First-principles data

compound	symmetry	system	theory	remark	result
the second transition state in the aqueous oxidation of the Si-Si bond of Si(OH)-Si at a corner of a ten-atom cage cut from silicon and capped with H, as on a (111) face (a cluster model of silicon) by H2O2	-	3 further explicit waters, etchant at 1 mol/L, multistep oxidation; at this point: H transfer	B3LYP-D4/C-PCM	-	Si-Si distance (bond to the leaving group) 2.512 Å; magnitude of the imaginary frequency 515 cm-1
Co(CH3CH(CH2)CH3)Cl adsorbed on Al/Co-terminated CoAl(110)	-	-	rev-vdW-DF2	the program warned about an electronic state	net Bader charge on the adsorbate -1.18 e; work function change on adsorption (one adsorbate per 0.91 nm²) -0.50 eV; highest harmonic wavenumber of the adsorbate 3008 cm-1
diamond cubic Si	Fd-3m	Ga on Si's site next to In on Si's site, charge -1, spin 1/2, about C3v symmetry, nucleus: Si with 4 Si at 2.35 to 2.36 Å, 5.78 Å from the atom with the most spin, mean of 3 alike	DD-PBE0 on HSE06 geometries	the isotropic part lacks core polarization	isotropic ²⁹Si hyperfine coupling a -11.7 MHz; axial ²⁹Si hyperfine coupling b (A∥ = a + 2b) -1.91 MHz
amorphous 3:1:2 indium-gallium-zinc oxide	-	O atom (bonded to 3 In; 3.73 Å from the defect) at an O vacancy holding one H (charge +1; as H on metal; the missing O was bonded to 3 In; nearest metals In at 2.0 Å, In at 2.0 Å, In at 2.2 Å, Ga at 3.5 Å and Zn at 3.7 Å)	LAK on r2SCAN geometries	such values missed their lab check; a learned potential made the glass	quadrupole coupling C_Q of ¹⁷O 3.49 MHz
OH-terminated amorphous Ta₂O₅ (4.7 OH nm⁻²)	-	reaction O-[C5H13O2Si]* + HfCl4 → O-HfCl3* + [C5H13O2Si]Cl at a full inhibitor layer of trimethoxy(propyl)silane (bound by Si(nPr)(OMe)3 + H* → SiC5H13O2* + CH4O; 1.6 per nm²), surface cell area 1.27 nm²	r2SCAN+rVV10	not checked against measurements; one patch of a glass that a learned potential made; the slab has a lower form	transition-state energy (relative to the separated reactants) 0.39 eV; activation barrier (from the adsorbed state) 1.82 eV; reaction energy (from the separated reactants to the adsorbed products) -0.64 eV; reaction energy (from the separated reactants to the separated products) 0.54 eV
the aqueous cleavage of the Si-O bond of Si(OH)2F-OSiH3 (a cluster model of SiO2) by HF with HCl	-	3 further explicit waters, etchant at 1 mol/L, its parts already together, associative path	r2SCAN-D4/SMD//B3LYP-D4	this method missed its lab check	Gibbs energy barrier at 25 °C (largest rise from the reactants or any minimum reached first) 42.1 kJ/mol; log10 of the Eyring rate per bond in s⁻¹ (25 °C, 1 mol/L of preassociated etchant) 5.4
atomic Ru adsorbed on Ru/Si-terminated CsCl-type RuSi(110)	-	-	optB88-vdW//rev-vdW-DF2	the same calculation in rev-vdW-DF2 missed its lab check	formation energy (against Ru(s)) 1.77 eV
two-atom system of uncharged Si and P in free space	-	collision: head-on, energy: CM frame, electronic state: lowest found	scalar-relativistic CCSD(T)	not checked against measurements	distance of closest approach (at 1000 eV) 0.4057 Å; distance of closest approach (at 3000 eV) 0.2448 Å
aqueous cleavage of the Si-N bond of Si(OH)2-NH in the ring Si(OH)2NH(SiH2NH) (a cluster model of silicon nitride) by F⁻	-	associative pathway, 3 additional explicit waters, etchant concentration 1 mol/L	ωB97M-V/C-PCM//B3LYP-D4	this method missed its lab check; ωB97M-V's Si-N barriers are far below those from measured etch rates	Gibbs energy barrier at 25 °C (largest rise from the reactants or any minimum reached first) 36.3 kJ/mol; log10 of the Eyring rate per bond in s⁻¹ (25 °C, 1 mol/L of etchant) 6.4
B2 NiAl	Pm-3m	Ta on Al's site	r2SCAN	not checked against measurements	isotropic principal value of the elastic dipole (positive if it expands the crystal) 7.5 eV
anatase TiO2 with 1 Gd for Ti and 1 F for O in 8 formula units	-	lowest arrangement found, stress-free, space group Cm	PBEsol	not checked against measurements	lowest zone-center optical phonon (24-atom cell, no LO-TO splitting) 36 cm-1; highest zone-center optical phonon (24-atom cell, no LO-TO splitting) 812 cm-1
trisilylamine adsorbed on α-cristobalite SiO2(101) with 4.9 single silanols per nm²	-	coverage 0.61 per nm², intact	rev-vdW-DF2//r2SCAN+rVV10	the same calculation in r2SCAN+rVV10 missed its lab check	adsorption energy (negative if bound) -0.44 eV
layered hexagonal (held flat) AlN with Ca on 4.17% of the cation sites and V on 2.08% of the cation sites	-	stress-free, one quasi-random Al45Ca2VN48 cell	LDA	not checked against measurements	lattice constant a 3.305 Å; lattice constant c 4.138 Å
YAl₃N₄	Cm, #8	Hf at the Al position, ordered alloy, Wyckoff position 2a, coordinated by 4 N at an average distance of 1.95 Å, chemical potentials referenced to the elemental phases	HSE06	a hybrid suits this metal reservoir poorly; not checked against measurements	formation energy with Fermi level in mid gap -1.17 eV; most stable charge with Fermi level in mid gap 1 e; formation energy with Fermi level at valence band top (charge +1) -3.04 eV; formation energy with Fermi level at valence band top (charge 0) 0.62 eV
single Nb adatom on a free-standing pristine 1H-WSe₂ monolayer	-	at the lowest-energy site	r2SCAN+rVV10	a lower state that displaces an atom of the sheet isn't counted	distance from the sheet's mid-plane 0.00 Å; Bader charge of Nb 1.27 e; Hirshfeld moment of Nb 0.18 μB; net spin moment 1 μB; shortest Nb-Se distance 2.52 Å; shortest Nb-W distance 2.55 Å
iridium monoboride	Cmcm, #63	-	r2SCAN+rVV10//rev-vdW-DF2	not checked against measurements	harmonic free energy of formation at 200 °C -0.256 eV/atom; harmonic free energy of formation at 300 °C -0.258 eV/atom; harmonic free energy of formation at 400 °C -0.261 eV/atom
gaseous BI	-	name: boron monoiodide	CCSD(T)//ωB97X-D3(BJ)	-	vertical ionization energy 9.41 eV; adiabatic ionization energy 9.26 eV
one N2 molecule on free-standing monolayer h-BN with a triangular nine-atom hole (six B and three N) whose 9 rim atoms each carry one H	-	-	HSE06-D3(BJ) on r2SCAN+rVV10 geometries	r2SCAN+rVV10 missed its lab check on the few such cases measured; a lower path may be missing; partly strain, at r2SCAN+rVV10's lattice constant	energy relative to the free gas (at the transition state for passing through) 0.085 eV; barrier to pass through the sheet from its physisorption well 0.236 eV
the C11b MoSi2(110) / 7 atomic planes of N-terminated rock-salt TaN(111) / C11b MoSi2(110) junction	-	listed from the bottom up, matched at 3:7:3 surface cells, strained by up to 3.3%, each crystal's close-packed rows turned from the last one's by 19° then 19°	r2SCAN	an idealized interface	interlayer spacing (between the TaN and the upper MoSi2) 1.93 Å; shortest N-Si distance (between the TaN and the upper MoSi2) 1.83 Å; shortest N-Mo distance (between the TaN and the upper MoSi2) 2.21 Å; shortest Ta-Si distance (between the TaN and the upper MoSi2) 2.90 Å; shortest Ta-Mo distance (between the TaN and the upper MoSi2) 2.88 Å
SiCl₂I adsorbate on PtSi(011) with Si termination, indexed with axes b < a < c	-	-	r2SCAN+rVV10//rev-vdW-DF2	the same calculation in rev-vdW-DF2 missed its lab check	formation energy (against HCl(g), SiH4(g), HI(g) and H2(g)) -3.73 eV
clean Mo(110) surface	-	surface Mo atom (bonded to 10 Mo, and to N and C of the adsorbate; level with the adsorbate-free surface's top heavy atom; one of 2 alike) beside intact adsorbed 1,3-dimethylimidazol-2-ylidene, at a coverage of 0.89/nm²	r2SCAN ΔSCF on r2SCAN+rVV10 geometries	its lab check passed, but had no case like this	core-level Mo 3d5/2 binding energy (from the Fermi level, calibrated to one measured line) 227.98 eV; core-level Mo 3d5/2 binding-energy shift (relative to the substrate's own line) 0.08 eV; initial-state part of the Mo 3d5/2 shift (relative to the substrate's own line) 0.17 eV; final-state (screening) part of the Mo 3d5/2 shift (relative to the substrate's own line) -0.09 eV
gaseous TiCl3(StBu)⁺	-	doublet, cation of: (tert-butanethiolato)trichlorotitanium	ωB97X-D3(BJ)	the ion is at best metastable	Ti-Cl distance (center to ligand) 2.125 Å; Ti-S distance 2.425 Å; smallest Cl-Ti-Cl angle 113 degrees; largest Cl-Ti-Cl angle 116 degrees; smallest Cl-Ti-S angle 100 degrees; largest Cl-Ti-S angle 108 degrees
the gas-phase dissociation TiCl3I → TiCl2I + Cl	-	-	PBE0-D3(BJ)//ωB97X-D3(BJ)	not checked against measurements	bond dissociation energy at 0 K 3.80 eV
sinoite (disilicon dinitride oxide)	-	silicon–nitrogen divacancy, charge 0, spin 1/2, about C1 symmetry, nucleus: Si with 1 O at 1.63 Å and 3 N at 1.72 to 1.73 Å, 1.72 Å from the atom with the most spin, mean of 2 alike	r2SCAN on HSE06 geometries	the isotropic part lacks core polarization	isotropic ²⁹Si hyperfine coupling a 32.8 MHz; axial ²⁹Si hyperfine coupling b (A∥ = a + 2b) -0.61 MHz
a-Ga₂O₃	-	Ga atom (neighbours O at 1.81, 1.86, 1.88 and 1.96 Å; nearest metal Ga at 3.17 Å; 2.65 Å from the defect) at interstitial H (charge +1; as a hydroxyl; nearest metals Ga at 2.3 Å, Ga at 2.6 Å, Ga at 2.7 Å, Ga at 2.8 Å and Ga at 2.9 Å)	LAK on r2SCAN geometries	such values missed their lab check; a learned potential made the glass; includes a lasting rearrangement of the glass	quadrupole coupling C_Q of ⁷¹Ga 24.3 MHz; field-gradient asymmetry η 0.83
P_W in W(100) (site depth 1.5 Å)	-	-	rev-vdW-DF2	-	height of P above the clean surface's top atoms -1.09 Å; displacement of P from the lattice site 0.69 Å; distance from P to the nearest W 2.36 Å; Bader charge of P -0.85 e; largest displacement of a host atom 0.51 Å
α-alumina	-	O vacancy next to Mg at the Al position, charge-state-specific ground-state geometry	DD-r2SCAN	not checked against measurements	lowest principal value of the elastic dipole (positive if it expands the crystal) (charge +1, Fermi level at the valence band top) 4.0 eV; middle principal value of the elastic dipole (positive if it expands the crystal) (charge +1, Fermi level at the valence band top) 8.9 eV; highest principal value of the elastic dipole (positive if it expands the crystal) (charge +1, Fermi level at the valence band top) 14.5 eV
zinc blende GaN with Li on 2.08% of the cation sites and Zr on 4.17% of the cation sites	-	stress-free, one quasi-random Ga45Zr2LiN48 cell	LDA	not checked against measurements	lattice constant a 4.478 Å
the gas-phase dissociation TiCl3(NMe2) → TiCl3 + NMe2	-	-	B2GP-PLYP-D3(BJ)//ωB97X-D3(BJ)	not checked against measurements	bond dissociation energy at 0 K 3.39 eV
reaction SiI(g) + e⁻ → Si⁺(g) + I⁻(g) + e⁻	-	-	B2GP-PLYP-D3(BJ)//ωB97X-D3(BJ)	not checked against measurements	thermochemical threshold energy at 0 K 8.11 eV
NH₃-assisted Ga-N hydrolysis step in aqueous etching of GaN (modeled by the Ga(OH)₂(H₂O)-NHGa(OH)₂(H₂O) cluster)	-	microsolvated by 3 additional H2O, c(etchant) = 1 mol/L, bond hydrolysis	r2SCAN-D4/SMD//B3LYP-D4	this method missed its lab check; the metal has fewer neighbors than in many solids, so may react far more easily than its film; the metal may hold too few waters; ωB97M-V's barriers on metals are below measured ones; forms with a further bridge, which can be much lower, were left out	Gibbs energy barrier at 25 °C (largest rise from the reactants or any minimum reached first) 58.8 kJ/mol; log10 of the Eyring rate per bond in s⁻¹ (25 °C, 1 mol/L of etchant) 2.5
the aqueous cleavage of the Si-N bond of Si(OH)3-NHSiH3 (a cluster model of silicon nitride) by F⁻	-	3 further explicit waters, etchant at 1 mol/L, associative path	ωB97M-V/C-PCM//B3LYP-D4	this method missed its lab check; the change with temperature is unreliable; ωB97M-V's Si-N barriers are far below those from measured etch rates	log10 of the Eyring rate per bond in s⁻¹ (80 °C, 1 mol/L of etchant) 2.0